Relaxed structures from a DFT study of the reaction O-H* + SiH3(NiPr2) → O-SiH3* + HNiPr2 (first ligand exchange) on chlorinated α-Al2O3(0001), with 5.1 terminal Cl and 5.1 bridging OH per nm²

They can include metastable forms and reference structures, such as a clean host or a free molecule. Learned potentials proposed many of the starting structures, and made any amorphous part.

A slab (Al56C6Cl14H31NO84Si), relaxed in r2SCAN+rVV10 with the first 49 atoms held:
193
Lattice="12.5758 0 0 -6.2879 10.891 0 0 0 32.5" pbc="T T F"
Cl 7.958 1.451 6
Cl 3.473 2.996 6
Cl -1.035 4.543 6
Cl 7.07 6.114 6
Cl 2.557 7.667 6
Cl -1.926 9.218 6
Cl 6.163 10.778 6.001
H 1.761 1.189 7.833
H 9.84 2.75 7.829
H 5.354 4.301 7.833
H 0.86 5.86 7.831
H -3.632 7.416 7.831
H 4.453 8.972 7.831
H -0.038 10.528 7.832
Al 7.937 1.525 8.087
Al 3.446 3.079 8.087
Al -1.046 4.635 8.087
Al 7.04 6.192 8.087
Al 2.547 7.748 8.087
Al -1.944 9.303 8.087
Al 6.141 10.86 8.087
O 1.212 1.088 8.631
O 9.296 2.645 8.631
O 4.805 4.2 8.631
O 0.312 5.756 8.629
O -4.177 7.312 8.631
O 3.905 8.868 8.629
O -0.585 10.424 8.63
O 10.987 0.624 8.8
O 3.785 1.535 8.829
O 6.496 2.179 8.801
O -0.706 3.09 8.828
O 2.005 3.735 8.8
O 7.377 4.646 8.828
O -2.487 5.291 8.801
O 2.886 6.202 8.827
O 5.598 6.847 8.8
O -1.605 7.758 8.828
O 1.106 8.403 8.801
O 6.479 9.314 8.828
O -3.385 9.959 8.801
O 1.988 10.87 8.827
Al 5.338 1.126 9.641
Al 0.847 2.682 9.64
Al 8.931 4.238 9.641
Al 4.44 5.794 9.639
Al -0.051 7.349 9.64
Al -4.543 8.906 9.641
Al 3.542 10.462 9.64
Al 2.735 0.52 9.986
Al 10.819 2.077 9.985
Al 6.328 3.632 9.988
Al 1.837 5.187 9.986
Al -2.655 6.744 9.987
Al 5.43 8.3 9.986
Al 0.938 9.855 9.987
O 4.307 0.08 10.88
O 6.746 0.545 10.914
O 9.61 0.965 10.924
O -0.184 1.634 10.881
O 2.255 2.102 10.914
O 5.119 2.52 10.925
O 7.9 3.191 10.881
O 10.339 3.657 10.913
O 0.628 4.076 10.924
O 3.409 4.746 10.88
O 5.848 5.213 10.913
O 8.712 5.633 10.924
O -1.083 6.302 10.88
O 1.356 6.769 10.911
O 4.221 7.188 10.923
O 7.002 7.858 10.881
O -3.135 8.325 10.914
O -0.271 8.744 10.924
O 2.511 9.414 10.88
O 4.95 9.881 10.913
O -4.762 10.299 10.925
Al 12.562 0.003 11.738
Al 8.071 1.559 11.738
Al 3.58 3.115 11.738
Al -0.911 4.67 11.736
Al 7.173 6.226 11.738
Al 2.682 7.783 11.735
Al -1.81 9.339 11.736
Al 5.407 1.03 12.245
Al 0.916 2.586 12.245
Al 9.001 4.141 12.246
Al 4.51 5.697 12.244
Al 0.017 7.253 12.244
Al -4.474 8.808 12.246
Al 3.612 10.364 12.244
O 8.361 0.069 13.06
O 11.224 0.487 13.071
O 1.087 0.955 13.105
O 3.869 1.624 13.06
O 6.733 2.044 13.071
O 9.172 2.51 13.105
O -0.622 3.179 13.057
O 2.242 3.599 13.07
O 4.68 4.067 13.105
O 7.462 4.736 13.059
O -2.251 5.154 13.07
O 0.188 5.622 13.102
O 2.971 6.291 13.056
O 5.834 6.711 13.07
O 8.273 7.179 13.105
O -1.521 7.847 13.059
O 1.343 8.266 13.067
O 3.783 8.735 13.103
O 6.564 9.404 13.062
O -3.149 9.823 13.07
O -0.709 10.291 13.102
Al 2.659 0.512 14.003
Al 10.744 2.068 14.001
Al 6.253 3.625 14.002
Al 1.762 5.18 13.999
Al -2.73 6.735 14.004
Al 5.354 8.292 14.002
Al 0.864 9.848 13.999
Al 8.142 1.464 14.338
Al 3.649 3.019 14.338
Al -0.842 4.574 14.334
Al 7.242 6.13 14.338
Al 2.752 7.686 14.332
Al -1.741 9.242 14.335
Al -6.232 10.798 14.339
O 6.985 0.412 15.183
O 9.693 1.05 15.159
O 2.492 1.968 15.185
O 5.201 2.607 15.158
O -1.999 3.522 15.182
O 0.709 4.163 15.154
O 6.084 5.08 15.184
O 8.793 5.718 15.156
O 1.595 6.634 15.177
O 4.301 7.275 15.154
O -2.896 8.192 15.184
O -0.189 8.831 15.151
O 5.187 9.748 15.187
O -4.68 10.385 15.159
O 2.382 9.276 15.35
O -0.308 1.5 15.36
O 7.776 3.054 15.359
O 3.284 4.61 15.36
O -1.21 6.164 15.354
O 6.876 7.722 15.359
O -2.106 10.834 15.358
Al 5.542 1.062 15.897
Al 1.051 2.622 15.9
Al 9.137 4.176 15.901
Al 4.642 5.733 15.898
Al 0.152 7.286 15.886
Al -4.339 8.841 15.9
Al 3.74 10.394 15.899
H 11.718 1.397 16.155
H 7.234 2.945 16.16
H 2.739 4.503 16.159
H -1.741 6.051 16.163
H 6.335 7.613 16.161
H 1.841 9.167 16.152
H -2.649 10.724 16.158
Cl 5.538 1.14 17.986
Cl 1.053 2.724 17.986
Cl 9.144 4.265 17.986
Cl 4.627 5.826 17.985
Cl 0.137 7.359 17.969
Cl -4.342 8.919 17.988
Cl 3.697 10.45 17.987
H 1.534 5.615 19.672
H -1.542 8.602 19.94
H -2.069 6.134 20.438
H 0.919 8.793 20.386
H -1.058 10.197 20.514
C 1.72 5.346 20.712
H 2.743 4.969 20.793
C -1.143 9.147 20.796
H 1.046 4.53 20.981
C 0.222 8.619 21.221
H 2.244 7.313 21.326
N 0.195 7.171 21.47
C 1.521 6.547 21.634
H -1.864 9.086 21.616
Si -1.266 6.289 21.685
H -0.908 4.932 22.161
H 0.772 10.475 22.191
C 0.733 9.409 22.426
H -2.173 6.898 22.695
H 1.735 9.096 22.719
C 1.823 6.167 23.083
H 2.849 5.805 23.183
H 0.066 9.266 23.28
H 1.154 5.37 23.415
H 1.69 7.018 23.751

A slab (Al56C6Cl14H31NO84Si), relaxed in r2SCAN+rVV10 with the first 49 atoms held:
193
Lattice="12.5758 0 0 -6.2879 10.891 0 0 0 32.5" pbc="T T F"
Cl 7.958 1.451 6
Cl 3.473 2.996 6
Cl -1.035 4.543 6
Cl 7.07 6.114 6
Cl 2.557 7.667 6
Cl -1.926 9.218 6
Cl 6.163 10.778 6.001
H 1.761 1.189 7.833
H 9.84 2.75 7.829
H 5.354 4.301 7.833
H 0.86 5.86 7.831
H -3.632 7.416 7.831
H 4.453 8.972 7.831
H -0.038 10.528 7.832
Al 7.937 1.525 8.087
Al 3.446 3.079 8.087
Al -1.046 4.635 8.087
Al 7.04 6.192 8.087
Al 2.547 7.748 8.087
Al -1.944 9.303 8.087
Al 6.141 10.86 8.087
O 1.212 1.088 8.631
O 9.296 2.645 8.631
O 4.805 4.2 8.631
O 0.312 5.756 8.629
O -4.177 7.312 8.631
O 3.905 8.868 8.629
O -0.585 10.424 8.63
O 10.987 0.624 8.8
O 3.785 1.535 8.829
O 6.496 2.179 8.801
O -0.706 3.09 8.828
O 2.005 3.735 8.8
O 7.377 4.646 8.828
O -2.487 5.291 8.801
O 2.886 6.202 8.827
O 5.598 6.847 8.8
O -1.605 7.758 8.828
O 1.106 8.403 8.801
O 6.479 9.314 8.828
O -3.385 9.959 8.801
O 1.988 10.87 8.827
Al 5.338 1.126 9.641
Al 0.847 2.682 9.64
Al 8.931 4.238 9.641
Al 4.44 5.794 9.639
Al -0.051 7.349 9.64
Al -4.543 8.906 9.641
Al 3.542 10.462 9.64
Al 2.734 0.52 9.986
Al 10.819 2.076 9.986
Al 6.328 3.632 9.987
Al 1.837 5.187 9.985
Al -2.655 6.744 9.986
Al 5.43 8.3 9.986
Al 0.938 9.856 9.986
O 4.307 0.079 10.879
O 6.747 0.546 10.912
O 9.61 0.964 10.923
O -0.184 1.634 10.88
O 2.255 2.102 10.912
O 5.119 2.52 10.924
O 7.901 3.19 10.88
O 10.339 3.658 10.914
O 0.627 4.076 10.923
O 3.411 4.745 10.878
O 5.849 5.214 10.913
O 8.712 5.632 10.924
O -1.082 6.302 10.879
O 1.356 6.769 10.91
O 4.221 7.188 10.921
O 7.003 7.858 10.88
O -3.135 8.326 10.912
O -0.272 8.743 10.922
O 2.512 9.414 10.878
O 4.95 9.882 10.912
O -4.763 10.299 10.923
Al 12.562 0.004 11.737
Al 8.071 1.559 11.737
Al 3.58 3.115 11.737
Al -0.911 4.672 11.738
Al 7.173 6.227 11.738
Al 2.682 7.782 11.733
Al -1.81 9.339 11.735
Al 5.408 1.03 12.245
Al 0.915 2.585 12.245
Al 9.001 4.141 12.246
Al 4.512 5.696 12.244
Al 0.017 7.254 12.244
Al -4.474 8.809 12.245
Al 3.611 10.365 12.245
O 8.361 0.067 13.06
O 11.224 0.488 13.071
O 1.086 0.955 13.104
O 3.868 1.624 13.059
O 6.733 2.043 13.07
O 9.172 2.51 13.105
O -0.624 3.18 13.059
O 2.242 3.599 13.068
O 4.681 4.066 13.104
O 7.462 4.736 13.061
O -2.25 5.156 13.073
O 0.187 5.622 13.101
O 2.973 6.291 13.051
O 5.836 6.711 13.07
O 8.273 7.178 13.104
O -1.524 7.846 13.056
O 1.344 8.268 13.064
O 3.784 8.734 13.101
O 6.563 9.403 13.059
O -3.149 9.823 13.069
O -0.71 10.291 13.1
Al 2.658 0.513 14.001
Al 10.744 2.069 14.003
Al 6.253 3.623 14.003
Al 1.762 5.179 13.993
Al -2.732 6.737 14.001
Al 5.355 8.292 14.002
Al 0.862 9.847 14.002
Al 8.14 1.462 14.337
Al 3.65 3.019 14.338
Al -0.842 4.577 14.339
Al 7.242 6.13 14.338
Al 2.754 7.686 14.329
Al -1.744 9.243 14.331
Al -6.234 10.799 14.338
O -0.194 8.829 15.142
O 6.982 0.412 15.183
O 9.692 1.049 15.158
O 2.491 1.968 15.183
O 5.201 2.604 15.158
O -1.999 3.525 15.185
O 0.711 4.162 15.151
O 6.085 5.08 15.186
O 8.795 5.718 15.158
O 1.597 6.63 15.163
O 4.304 7.272 15.152
O -2.899 8.192 15.182
O 5.185 9.748 15.185
O -4.682 10.386 15.154
O -0.31 1.5 15.36
O 7.774 3.055 15.354
O 3.284 4.61 15.357
O -1.201 6.169 15.371
O 6.877 7.723 15.36
O 2.382 9.27 15.357
O -2.109 10.834 15.354
Al 5.539 1.059 15.899
Al 1.05 2.622 15.9
Al 9.133 4.174 15.9
Al 4.641 5.731 15.9
Al 0.165 7.292 15.884
Al -4.34 8.844 15.898
Al 3.738 10.393 15.9
H 11.718 1.394 16.157
H 7.232 2.947 16.156
H 2.735 4.507 16.154
H -1.751 6.063 16.167
H 6.332 7.614 16.159
H 1.857 9.139 16.169
H -2.651 10.724 16.156
Cl 5.511 1.122 17.989
Cl 1.042 2.724 17.987
Cl 9.108 4.239 17.988
Cl 4.618 5.821 17.988
Cl 0.299 7.451 17.956
Cl -4.346 8.939 17.986
Cl 3.706 10.46 17.989
H -2.287 7.014 19.624
H 0.618 9.649 19.823
H -1.875 9.357 19.925
H -0.911 5.184 20.347
H 2.216 7.199 20.346
H 1.495 5.591 20.451
Si -1.557 6.448 20.781
C 0.64 9.76 20.909
C 1.904 6.416 21.039
C -1.828 9.455 21.011
H 0.531 10.82 21.149
N -0.316 7.509 21.332
H 1.621 9.44 21.263
H -1.945 10.511 21.258
H -2.675 8.916 21.444
C -0.494 8.953 21.544
H 2.787 6.048 21.567
H -2.588 6.084 21.801
C 0.863 6.944 22.022
H 0.076 4.991 22.58
H 1.314 7.776 22.574
H -0.476 9.143 22.631
C 0.487 5.884 23.057
H 1.368 5.575 23.622
H -0.255 6.27 23.758

A slab (Al56C6Cl14H31NO84Si), relaxed in r2SCAN+rVV10 with the first 49 atoms held:
193
Lattice="12.5758 0 0 -6.2879 10.891 0 0 0 32.5" pbc="T T F"
Cl 7.958 1.451 6
Cl 3.473 2.996 6
Cl -1.035 4.543 6
Cl 7.07 6.114 6
Cl 2.557 7.667 6
Cl -1.926 9.218 6
Cl 6.163 10.778 6.001
H 1.761 1.189 7.833
H 9.84 2.75 7.829
H 5.354 4.301 7.833
H 0.86 5.86 7.831
H -3.632 7.416 7.831
H 4.453 8.972 7.831
H -0.038 10.528 7.832
Al 7.937 1.525 8.087
Al 3.446 3.079 8.087
Al -1.046 4.635 8.087
Al 7.04 6.192 8.087
Al 2.547 7.748 8.087
Al -1.944 9.303 8.087
Al 6.141 10.86 8.087
O 1.212 1.088 8.631
O 9.296 2.645 8.631
O 4.805 4.2 8.631
O 0.312 5.756 8.629
O -4.177 7.312 8.631
O 3.905 8.868 8.629
O -0.585 10.424 8.63
O 10.987 0.624 8.8
O 3.785 1.535 8.829
O 6.496 2.179 8.801
O -0.706 3.09 8.828
O 2.005 3.735 8.8
O 7.377 4.646 8.828
O -2.487 5.291 8.801
O 2.886 6.202 8.827
O 5.598 6.847 8.8
O -1.605 7.758 8.828
O 1.106 8.403 8.801
O 6.479 9.314 8.828
O -3.385 9.959 8.801
O 1.988 10.87 8.827
Al 5.338 1.126 9.641
Al 0.847 2.682 9.64
Al 8.931 4.238 9.641
Al 4.44 5.794 9.639
Al -0.051 7.349 9.64
Al -4.543 8.906 9.641
Al 3.542 10.462 9.64
Al 2.734 0.521 9.985
Al 10.819 2.077 9.986
Al 6.328 3.632 9.986
Al 1.837 5.187 9.986
Al -2.654 6.744 9.987
Al 5.43 8.3 9.985
Al 0.938 9.855 9.985
O 4.307 0.078 10.878
O 6.746 0.545 10.909
O 9.609 0.965 10.922
O -0.185 1.636 10.88
O 2.254 2.102 10.911
O 5.118 2.52 10.921
O 7.902 3.191 10.879
O 10.341 3.661 10.918
O 0.627 4.076 10.926
O 3.411 4.745 10.877
O 5.85 5.213 10.913
O 8.714 5.632 10.927
O -1.083 6.301 10.882
O 1.355 6.768 10.912
O 4.222 7.188 10.92
O 7.003 7.857 10.88
O -3.136 8.325 10.912
O -0.272 8.742 10.923
O 2.512 9.413 10.878
O 4.95 9.882 10.911
O -4.764 10.3 10.922
Al 12.562 0.005 11.735
Al 8.07 1.56 11.732
Al 3.58 3.114 11.735
Al -0.91 4.673 11.746
Al 7.173 6.226 11.739
Al 2.682 7.781 11.733
Al -1.811 9.339 11.734
Al 5.407 1.028 12.242
Al 0.913 2.588 12.245
Al 9.004 4.142 12.247
Al 4.513 5.695 12.243
Al 0.017 7.255 12.247
Al -4.475 8.808 12.243
Al 3.611 10.364 12.244
O 2.975 6.291 13.047
O 8.359 0.063 13.059
O 11.223 0.49 13.069
O 1.085 0.957 13.099
O 3.868 1.624 13.054
O 6.732 2.039 13.06
O 9.175 2.51 13.102
O -0.624 3.184 13.067
O 2.242 3.6 13.067
O 4.683 4.064 13.103
O 7.467 4.738 13.062
O -2.25 5.16 13.089
O 0.184 5.623 13.107
O 5.837 6.71 13.069
O 8.273 7.179 13.11
O -1.528 7.844 13.059
O 1.345 8.268 13.067
O 3.785 8.733 13.099
O 6.562 9.403 13.055
O -3.151 9.821 13.066
O -0.712 10.289 13.098
Al 2.657 0.514 13.995
Al 10.743 2.071 14.007
Al 6.257 3.619 14.001
Al 1.764 5.178 13.991
Al -2.735 6.743 14.005
Al 5.356 8.291 13.998
Al 0.859 9.844 14.008
Al 8.138 1.456 14.327
Al 3.651 3.018 14.336
Al 7.244 6.129 14.343
Al 2.758 7.686 14.329
Al -1.749 9.244 14.329
Al 6.338 10.8 14.332
Al -0.84 4.585 14.356
O 4.307 7.269 15.15
O -0.203 8.829 15.136
O -4.684 10.388 15.142
O 6.981 0.412 15.182
O 9.688 1.05 15.153
O 2.491 1.966 15.177
O 5.2 2.601 15.155
O -1.998 3.53 15.199
O 0.716 4.159 15.156
O 6.087 5.077 15.183
O 8.802 5.72 15.176
O 1.6 6.622 15.153
O -2.903 8.193 15.19
O 5.184 9.746 15.178
O 7.759 3.052 15.311
O -2.114 10.833 15.346
O -0.312 1.498 15.362
O 3.289 4.607 15.358
O -1.172 6.179 15.43
O 6.877 7.721 15.361
O 2.387 9.261 15.374
Al 5.535 1.056 15.895
Al 1.052 2.615 15.898
Al 9.116 4.157 15.892
Al 4.645 5.728 15.898
Al 0.199 7.316 15.9
Al -4.349 8.852 15.895
Al 3.739 10.396 15.897
H 7.243 2.946 16.131
H -2.656 10.73 16.149
H 11.725 1.378 16.165
H 2.735 4.502 16.152
H -1.764 6.095 16.197
H 6.327 7.617 16.158
H 1.89 9.088 16.202
Cl 0.637 7.693 17.915
Cl 5.473 1.099 17.984
Cl 1.068 2.704 17.986
Cl 8.896 4.037 17.969
Cl 4.652 5.823 17.985
Cl -4.405 9.014 17.977
Cl 3.786 10.513 17.984
H -2.412 6.894 18.713
H -0.912 5.134 19.352
H -1.511 8.901 19.51
Si -1.82 6.184 19.881
H -2.926 5.477 20.587
C -1.408 8.79 20.596
H 0.628 9.55 20.567
H -0.627 10.782 20.728
N -1.012 7.382 20.813
H -3.533 8.435 20.897
H -3.081 10.142 20.851
H 0.96 5.547 20.969
C -0.333 9.777 21.032
C -2.768 9.154 21.2
H -0.41 4.871 21.866
C 0.366 5.643 21.879
C -0.233 7.038 22.009
H 0.609 7.737 22.069
H -0.202 9.789 22.116
H -2.739 9.175 22.29
H 1.009 5.437 22.735
H -1.92 6.511 23.265
C -1.03 7.143 23.312
H -1.351 8.165 23.51
H -0.421 6.817 24.159

A slab (Al56C6Cl14H31NO84Si), relaxed in r2SCAN+rVV10 with the first 49 atoms held:
193
Lattice="12.5758 0 0 -6.2879 10.891 0 0 0 32.5" pbc="T T F"
Cl 7.958 1.451 6
Cl 3.473 2.996 6
Cl -1.035 4.543 6
Cl 7.07 6.114 6
Cl 2.557 7.667 6
Cl -1.926 9.218 6
Cl 6.163 10.778 6.001
H 1.761 1.189 7.833
H 9.84 2.75 7.829
H 5.354 4.301 7.833
H 0.86 5.86 7.831
H -3.632 7.416 7.831
H 4.453 8.972 7.831
H -0.038 10.528 7.832
Al 7.937 1.525 8.087
Al 3.446 3.079 8.087
Al -1.046 4.635 8.087
Al 7.04 6.192 8.087
Al 2.547 7.748 8.087
Al -1.944 9.303 8.087
Al 6.141 10.86 8.087
O 1.212 1.088 8.631
O 9.296 2.645 8.631
O 4.805 4.2 8.631
O 0.312 5.756 8.629
O -4.177 7.312 8.631
O 3.905 8.868 8.629
O -0.585 10.424 8.63
O 10.987 0.624 8.8
O 3.785 1.535 8.829
O 6.496 2.179 8.801
O -0.706 3.09 8.828
O 2.005 3.735 8.8
O 7.378 4.646 8.828
O -2.487 5.291 8.801
O 2.886 6.202 8.827
O 5.598 6.847 8.8
O -1.605 7.758 8.828
O 1.106 8.403 8.801
O 6.479 9.314 8.828
O -3.385 9.958 8.801
O 1.988 10.87 8.827
Al 5.338 1.126 9.641
Al 0.847 2.682 9.64
Al 8.931 4.238 9.641
Al 4.44 5.794 9.639
Al -0.051 7.35 9.64
Al -4.543 8.906 9.64
Al 3.542 10.462 9.64
Al 2.735 0.52 9.987
Al 10.819 2.076 9.986
Al 6.328 3.632 9.987
Al 1.837 5.188 9.985
Al -2.655 6.744 9.986
Al 5.43 8.299 9.986
Al 0.938 9.856 9.986
O 4.308 0.078 10.88
O 6.747 0.546 10.913
O 9.61 0.964 10.923
O -0.184 1.634 10.879
O 2.255 2.102 10.912
O 5.119 2.52 10.924
O 7.901 3.19 10.88
O 10.339 3.658 10.913
O 0.627 4.076 10.922
O 3.41 4.745 10.878
O 5.849 5.214 10.912
O 8.711 5.632 10.924
O -1.082 6.302 10.879
O 1.356 6.769 10.911
O 4.221 7.188 10.921
O 7.003 7.858 10.879
O -3.135 8.326 10.913
O -0.272 8.744 10.923
O 2.512 9.414 10.879
O 4.95 9.881 10.912
O -4.763 10.299 10.924
Al 12.562 0.003 11.737
Al 8.071 1.559 11.738
Al 3.58 3.115 11.736
Al -0.912 4.671 11.736
Al 7.173 6.227 11.737
Al 2.681 7.782 11.734
Al -1.81 9.339 11.737
Al 5.408 1.03 12.245
Al 0.915 2.585 12.244
Al 9.001 4.141 12.246
Al 4.511 5.697 12.243
Al 0.017 7.253 12.244
Al -4.473 8.809 12.245
Al 3.611 10.365 12.245
O 8.36 0.068 13.06
O 11.223 0.487 13.07
O 1.086 0.955 13.103
O 3.868 1.623 13.058
O 6.733 2.044 13.07
O 9.172 2.51 13.104
O -0.623 3.18 13.058
O 2.241 3.599 13.068
O 4.681 4.066 13.103
O 7.461 4.735 13.06
O -2.251 5.155 13.071
O 0.188 5.621 13.101
O 2.972 6.291 13.053
O 5.835 6.711 13.069
O 8.273 7.178 13.105
O -1.523 7.847 13.058
O 1.344 8.267 13.066
O 3.784 8.733 13.102
O 6.563 9.403 13.058
O -3.149 9.823 13.071
O -0.71 10.29 13.103
Al 2.659 0.513 14.002
Al 10.744 2.068 14.002
Al 6.252 3.624 14.002
Al 1.762 5.179 13.996
Al -2.731 6.736 14.003
Al 5.355 8.291 14.001
Al 0.863 9.847 14.002
Al 8.14 1.463 14.338
Al 3.649 3.019 14.336
Al -0.843 4.575 14.336
Al 7.241 6.13 14.337
Al 2.753 7.686 14.331
Al -1.743 9.243 14.336
Al -6.234 10.799 14.336
O -0.19 8.829 15.148
O 6.982 0.411 15.183
O 9.692 1.048 15.158
O 2.491 1.968 15.182
O 5.201 2.606 15.154
O -2 3.523 15.182
O 0.71 4.162 15.154
O 6.084 5.081 15.186
O 8.793 5.718 15.157
O 1.596 6.631 15.168
O 4.303 7.273 15.154
O -2.898 8.192 15.187
O 5.186 9.747 15.183
O -4.681 10.386 15.154
O -0.311 1.499 15.357
O 7.774 3.055 15.36
O 3.283 4.609 15.355
O -1.208 6.167 15.357
O 6.875 7.723 15.355
O 2.383 9.273 15.357
O -2.106 10.835 15.361
Al 5.541 1.065 15.9
Al 1.049 2.619 15.897
Al 9.135 4.175 15.9
Al 4.639 5.73 15.899
Al 0.157 7.286 15.883
Al -4.342 8.844 15.899
Al 3.741 10.395 15.9
H 11.72 1.392 16.156
H 7.23 2.947 16.16
H 2.738 4.502 16.154
H -1.749 6.062 16.16
H 6.33 7.618 16.155
H 1.851 9.151 16.163
H -2.651 10.726 16.16
Cl 5.536 1.163 17.987
Cl 1.036 2.703 17.986
Cl 9.136 4.256 17.988
Cl 4.603 5.805 17.988
Cl 0.217 7.387 17.962
Cl -4.383 8.938 17.985
Cl 3.716 10.462 17.989
H -2.414 6.892 19.763
H 1.292 5.579 19.959
H -1.638 9.18 20.074
H 2.022 8.063 20.384
H 0.933 9.454 20.378
Si -1.875 7.871 20.739
H -1.005 5.334 20.827
H 1.154 4.19 21.047
C 1.114 5.28 20.992
C 1.512 8.786 21.022
N -0.396 7.234 21.336
C -0.245 5.778 21.481
H 2.266 9.385 21.539
H 1.929 5.668 21.608
H -2.943 8.105 21.758
C 0.595 8.081 22.02
H -0.672 9.805 22.409
H 1.212 7.419 22.634
C -0.527 5.302 22.907
H -0.477 4.213 22.971
C -0.062 9.085 22.964
H -1.518 5.622 23.232
H 0.695 9.654 23.508
H 0.207 5.707 23.609
H -0.705 8.58 23.687

A slab (Al56Cl14H16O84Si), relaxed in r2SCAN+rVV10 with the first 49 atoms held:
171
Lattice="12.5758 0 0 -6.2879 10.891 0 0 0 32.5" pbc="T T F"
Cl 7.958 1.451 6
Cl 3.473 2.996 6
Cl -1.035 4.543 6
Cl 7.07 6.114 6
Cl 2.557 7.667 6
Cl -1.926 9.218 6
Cl 6.163 10.778 6.001
H 1.761 1.189 7.833
H 9.84 2.75 7.829
H 5.354 4.301 7.833
H 0.86 5.86 7.831
H -3.632 7.416 7.831
H 4.453 8.972 7.831
H -0.038 10.528 7.832
Al 7.937 1.525 8.087
Al 3.446 3.079 8.087
Al -1.046 4.635 8.087
Al 7.04 6.192 8.087
Al 2.547 7.748 8.087
Al -1.944 9.303 8.087
Al 6.141 10.86 8.087
O 1.212 1.088 8.631
O 9.296 2.645 8.631
O 4.805 4.2 8.631
O 0.312 5.756 8.629
O -4.177 7.312 8.631
O 3.905 8.868 8.629
O -0.585 10.424 8.63
O 10.987 0.624 8.8
O 3.785 1.535 8.829
O 6.496 2.179 8.801
O -0.706 3.09 8.828
O 2.005 3.735 8.8
O 7.377 4.646 8.828
O -2.487 5.291 8.801
O 2.886 6.202 8.827
O 5.598 6.847 8.8
O -1.605 7.758 8.828
O 1.106 8.403 8.801
O 6.479 9.314 8.828
O -3.385 9.959 8.801
O 1.988 10.87 8.827
Al 5.338 1.126 9.641
Al 0.847 2.682 9.64
Al 8.931 4.238 9.641
Al 4.44 5.794 9.639
Al -0.051 7.349 9.64
Al -4.543 8.906 9.641
Al 3.542 10.462 9.64
Al 2.734 0.522 9.982
Al 10.819 2.08 9.99
Al 6.327 3.63 9.983
Al 1.836 5.187 9.99
Al -2.649 6.74 9.989
Al 5.426 8.301 9.981
Al 0.94 9.854 9.985
O 4.307 0.076 10.871
O 6.747 0.544 10.904
O 9.61 0.966 10.918
O -0.186 1.642 10.885
O 2.252 2.101 10.911
O 5.119 2.519 10.916
O 7.904 3.193 10.873
O 10.346 3.668 10.932
O 0.627 4.079 10.94
O 3.41 4.743 10.878
O 5.846 5.212 10.907
O 8.717 5.633 10.93
O -1.077 6.293 10.894
O 1.356 6.762 10.92
O 4.22 7.186 10.919
O 6.998 7.859 10.872
O -3.138 8.325 10.905
O -0.27 8.738 10.921
O 2.513 9.412 10.876
O 4.949 9.884 10.91
O -4.766 10.302 10.921
Al 12.557 0.011 11.737
Al 8.071 1.561 11.726
Al 3.581 3.109 11.731
Al 7.165 6.227 11.726
Al 2.684 7.781 11.737
Al -1.809 9.338 11.72
Al -0.904 4.668 11.784
Al 5.412 1.022 12.236
Al 4.507 5.689 12.243
Al -4.486 8.822 12.225
Al 3.614 10.367 12.244
Al 0.914 2.591 12.256
Al 9.005 4.145 12.251
Al 0.022 7.247 12.257
O 8.36 0.062 13.048
O 3.873 1.615 13.041
O 6.734 2.036 13.049
O 7.46 4.741 13.05
O -1.538 7.827 13.043
O 6.559 9.408 13.048
O 11.225 0.496 13.068
O 1.089 0.954 13.104
O 9.175 2.512 13.09
O -0.616 3.199 13.096
O 2.248 3.596 13.073
O 4.689 4.057 13.097
O -2.24 5.18 13.12
O 2.977 6.286 13.06
O 5.827 6.708 13.063
O 8.24 7.192 13.078
O 1.354 8.261 13.065
O 3.789 8.731 13.095
O -3.15 9.814 13.056
O -0.71 10.28 13.083
O 0.187 5.632 13.173
Al -2.802 6.761 13.942
Al 2.67 0.498 13.987
Al 10.739 2.083 14.008
Al 6.262 3.611 13.999
Al 1.785 5.17 14.027
Al 5.357 8.296 13.992
Al 0.867 9.839 13.997
Al 8.136 1.455 14.317
Al 3.663 3.004 14.324
Al 7.215 6.131 14.327
Al 2.77 7.69 14.338
Al -1.743 9.231 14.309
Al -6.229 10.795 14.334
Al -0.814 4.603 14.448
O 9.685 1.054 15.137
O 5.207 2.588 15.146
O 8.788 5.748 15.131
O -0.206 8.794 15.083
O -4.671 10.365 15.145
O 6.982 0.401 15.167
O 2.525 1.934 15.163
O -2.032 3.538 15.199
O 0.755 4.098 15.198
O 6.081 5.073 15.182
O 1.638 6.623 15.194
O 4.322 7.27 15.154
O -2.881 8.161 15.158
O 5.184 9.746 15.17
O 7.758 3.056 15.277
O 3.298 4.593 15.347
O 6.878 7.726 15.346
O -2.097 10.81 15.342
O -0.309 1.483 15.376
O 2.396 9.27 15.366
Al 5.545 1.048 15.896
Al 1.094 2.542 15.913
Al 9.084 4.208 15.878
Al 4.642 5.725 15.901
O -0.954 5.994 15.895
Al 0.245 7.356 15.936
Al -4.319 8.821 15.887
Al 3.74 10.404 15.884
H 7.261 2.959 16.111
H 2.755 4.477 16.146
H 6.319 7.636 16.137
H -2.642 10.712 16.143
H 11.746 1.327 16.185
H 1.9 9.087 16.21
H -1.292 3.965 17.497
Si -0.851 5.36 17.512
Cl 0.818 8.213 17.819
Cl 8.528 4.138 17.915
H 0.579 5.426 17.866
Cl 5.505 1.098 17.982
Cl 1.232 2.434 18.002
Cl 4.571 5.79 17.988
Cl -4.304 8.897 17.975
Cl 3.877 10.623 17.962
H -1.685 6.232 18.356
